Calculated properties

Calculations on a neutral Pd vacancy in NbPdCu4 (F-43m) (24-atom cell, from the pure elements) with PBEsol yield a formation energy of 3.27 eV. With r²SCAN+rVV10, we obtain for a (10-10) film of Mg-Y-Tl compound MgYTl (t ≈ 13 Å, outermost Tl atoms replaced with Al) a work function of 3.42 eV. Calculations on a Pt(Al)^{0} center (site 2 of 2) in Nb-Pt-Al compound NbPt12Al3 (#123) (32-atom supercell) with r²SCAN yield a mean outward shift of the defect site's first shell of neighbours of 0.025 Å and a largest shift of a host atom of 0.045 Å. Calculations on a S(Cl) center in AuRb4I2Cl (#10) (site fraction 1/4) with r²SCAN yield a substitution energy of 3.28 eV. With HISS, we obtain for the (10-10) surface of Ta4Nb5 (P-3m1) (12.0 Å film) a density of states within about 0.2 eV of the Fermi level of 1.020 states/eV per atom. Calculations on a Sb(Ge) center (3-fold site) in ZrGe2N4 (#160) (site fraction 1/8) with r²SCAN yield a computed widest gap near the Fermi level of 0.397 eV and a computed gap between filled and empty levels of 0.000 eV. Calculations on Ta substituting for Ti in Hf4TiC5 (I4/m) (1 in 4) with optPBE-vdW (remark: doubtful: it includes the strain energy of another functional's geometry) yield a substitution energy of -0.14 eV. With r²SCAN+rVV10, we obtain for the Ni-Cu-Al compound NiCu2Al (#8) a density of states within about 0.4 eV of the Fermi level of 0.478 states/eV per atom. Calculations on a sheet of Pt3TeS4Se (#146) (1-layer) with r²SCAN+D3(BJ) yield a formation energy of -0.36 eV/atom. With r²SCAN+rVV10, we obtain for Co3Ni (R-3m) a magnetic moment of 1.55 μB/atom. With HSE06, we obtain for yttrium tin telluride (Y3SnTe2) (#15) a density of states within about 0.4 eV of the Fermi level of 0.272 states/eV per atom. Calculations on the (010) surface plane of iridium zinc germanide (Ir6Zn5Ge) (#65) (19.1 Å thick film) with HSEsol (remark: doubtful: it includes the strain energy of another functional's geometry) yield a surface energy of 2.24 J/m2. Calculations on the (101) surface plane of V-Ni compound VNi (#129) (10.3 Å thick film) with MVS yield a work function of 4.77 eV. With r²SCAN+SOC, we obtain for the (100) surface plane of Ca-Au-Zn compound CaAuZn3 (#107) (8.1 Å thick film) a density of states within about 0.2 eV of the Fermi level of 0.447 states/eV per atom. With HSE06, we obtain for Al2Zr2Si2C5 (#166) a density of states within about 0.4 eV of the Fermi level of 0.106 states/eV per atom. With PBEsol, we obtain for the KICl2 (001) surface (#15) (4.3 Å thick film) a surface energy of 0.07 J/m2. With r²SCAN, we obtain for a Fe(Ni) center in strontium nickel germanide (SrNiGe3) (#107) (site fraction 1/5) a density of states within about 0.4 eV of the Fermi level of 0.362 states/eV per atom. Calculations on a Nb(Pt)^{0} center in Nb-Co-Pt compound NbCo2Pt (#123) (32-atom cell, chemical potentials of the pure elements) with r²SCAN+rVV10 yield a formation energy of 1.93 eV. With HISS, we obtain for the (110) surface plane of Mg-Pt compound MgPt8 (#139) (5.9 Å thick film) a work function of 5.55 eV. With r²SCAN+D3(BJ)-ATM, we obtain for the (11-20) surface of Zr3MoAl2N2 (P3m1) (7.9 Å film) a surface energy of 2.01 J/m2. Calculations on Ge5Sb3 (#221) with PBEsol yield a formation energy of 0.16 eV/atom. With SCAN+rVV10, we obtain for a P(Si) center in GeSiC (#119) (site fraction 1/10) a density of states within about 0.4 eV of the Fermi level of 0.114 states/eV per atom. Calculations on the (100) surface of PdAu3In2 (C2/m) (11.9 Å film) with BEEF-vdW (remark: doubtful: it includes the strain energy of another functional's geometry) yield a surface energy of 0.72 J/m2. Calculations on a (11-20) film of In-Ga-Bi compound InGa4Bi (with a thickness of about 7 Å) with LDA (remark: doubtful) yield a density of states within about 0.2 eV of the Fermi level of 0.410 states/eV per atom.